Simulation summary

HgW6TaTi (#129) was studied in DFT-r2SCAN, where its ρ equals 16.97 g/cm³, its E_hull (compound itself excluded from the hull) equals 42 meV per atom, its cohesive energy equals 6.81 eV/atom and its D(E_F) equals 0.52 per eV per atom. Sb5Te (#12) was studied in r²SCAN+D4, where its ρ equals 6.36 g/cm³, its E_hull (compound itself excluded from the hull) equals 57 meV per atom and its D(E_F) equals 0.19 per eV per atom. Al2SbAs (#160) was studied in r²SCAN+rVV10, where its ρ equals 4.02 g/cm³, its E_hull (compound itself excluded from the hull) equals 44 meV per atom and its cohesive energy equals 3.71 eV/atom. Within DFT-r2SCAN, TaSbO4F2 (P32) is found to have a ρ of 6.02 g/cm³, an E_hull (compound itself excluded from the hull) of 20 meV per atom and a cohesive energy of 5.45 eV/atom. Within DFT-r2SCAN, WLuN3 (#11) is found to have a ρ of 8.92 g/cm³, an E_hull (compound itself excluded from the hull) of -78 meV per atom and a cohesive energy of 6.50 eV/atom. ScGeO3 (#162) was studied in DFT-r2SCAN, where its ρ equals 3.93 g/cm³, its E_hull (compound itself excluded from the hull) equals 90 meV per atom and its cohesive energy equals 5.97 eV/atom. Within DFT-r2SCAN, SnCd2O4 (#61) is found to have a ρ of 7.42 g/cm³, an E_hull (compound itself excluded from the hull) of 29 meV per atom and a cohesive energy of 3.89 eV/atom. Within DFT-r2SCAN, Al6MgGeP8 (#31) is found to have a ρ of 2.51 g/cm³, an E_hull (compound itself excluded from the hull) of 15 meV per atom and a cohesive energy of 4.03 eV/atom. Within DFT-r2SCAN, Zr2CeCN2 (#12) is found to have a ρ of 7.37 g/cm³, an E_hull (compound itself excluded from the hull) of 45 meV per atom, a cohesive energy of 6.97 eV/atom and a D(E_F) of 0.41 per eV per atom. Ni3Al2GeSe4 (P63/mmc) was studied in r²SCAN+rVV10, where its ρ equals 5.29 g/cm³, its E_hull (compound itself excluded from the hull) equals 189 meV per atom, its cohesive energy equals 4.18 eV/atom and its D(E_F) equals 0.14 per eV per atom. Cu3LaAs2 (#164) was studied in DFT-r2SCAN, where its ρ equals 7.63 g/cm³, its E_hull (compound itself excluded from the hull) equals 65 meV per atom, its cohesive energy equals 4.16 eV/atom and its D(E_F) equals 0.03 per eV per atom. Within DFT-r2SCAN, NiPt6Zn2 (Amm2) is found to have a ρ of 17.50 g/cm³, an E_hull (compound itself excluded from the hull) of 10 meV per atom, a cohesive energy of 4.97 eV/atom and a D(E_F) of 0.69 per eV per atom. SnIn2AcBa2Ra2O10 (#123) (spin polarisation off) was studied in DFT-r2SCAN, where its ρ equals 7.76 g/cm³, its cohesive energy equals 5.11 eV/atom and its D(E_F) equals 0.075 per eV per atom. SnIn12Si11Se36 (#156) was studied in HSE06+D3, where its ρ equals 5.40 g/cm³. Within DFT-r2SCAN, Mo6NdAs2Te6 (#148) is found to have a ρ of 7.55 g/cm³, an E_hull (compound itself excluded from the hull) of 96 meV per atom and a D(E_F) of 0.34 per eV per atom. Within rev-vdW-DF2, TaTiS4 (#9) is found to have a ρ of 5.03 g/cm³, an E_hull (compound itself excluded from the hull) of 44 meV per atom and a D(E_F) of 0.35 per eV per atom. FeAl (P4/mmm) was studied in DFT-r2SCAN, where its ρ equals 5.46 g/cm³, its E_hull (compound itself excluded from the hull) equals 47 meV per atom, its cohesive energy equals 4.33 eV/atom and its D(E_F) equals 0.50 per eV per atom. In the lab, FeAl (Pm-3m) shows a density of 5.56 g/cm³. Within DFT-r2SCAN, Hf7C6O2 (P-3m1) is found to have a ρ of 11.59 g/cm³, an E_hull (compound itself excluded from the hull) of 81 meV per atom, a cohesive energy of 7.94 eV/atom and a D(E_F) of 0.08 per eV per atom. Ta2Ga5Al (I-4m2) was studied in r²SCAN+rVV10, where its ρ equals 9.89 g/cm³, its E_hull (compound itself excluded from the hull) equals 112 meV per atom, its cohesive energy equals 4.60 eV/atom and its D(E_F) equals 0.36 per eV per atom. Within DFT-r2SCAN, Al4Au3Pt (#146) is found to have a ρ of 11.66 g/cm³, an E_hull (compound itself excluded from the hull) of 91 meV per atom, a cohesive energy of 4.30 eV/atom and a D(E_F) of 0.23 per eV per atom. Within DFT-r2SCAN, BaBiO2(NO3) (Cm) is found to have a ρ of 5.49 g/cm³, an E_hull (compound itself excluded from the hull) of -19 meV per atom and a cohesive energy of 4.38 eV/atom. Within DFT-r2SCAN, YBiO3 (P4/nmm) is found to have a ρ of 7.18 g/cm³, an E_hull (compound itself excluded from the hull) of 57 meV per atom and a cohesive energy of 5.53 eV/atom. Ga3Bi2La3O12 (#230) was studied in DFT-r2SCAN, where its ρ equals 7.01 g/cm³, its E_hull (compound itself excluded from the hull) equals 45 meV per atom and its cohesive energy equals 5.45 eV/atom. Cu21IrRh6Mg14 (#1) was studied in DFT-r2SCAN, where its ρ equals 6.79 g/cm³, its E_hull (compound itself excluded from the hull) equals 19 meV per atom, its cohesive energy equals 3.67 eV/atom and its D(E_F) equals 0.43 per eV per atom.